DFT results

| formula | space group | functional | bulk modulus [GPa] |
|---|---|---|---|
| SrAl2C2 | Fddd | r²SCAN | 125 |